Calculated properties

| compound | symmetry | system | functional | ionization energy [eV] |
|---|---|---|---|---|
| trigonal Pb₃SSeTe (112̄0) surface | P3m1 | 8.9 Å film | PBE | 4.8 |
| rhombohedral Li₅NCl₂ (112̄0) surface | R3̄m | 3.6 Å film | r2SCAN | 3.1 |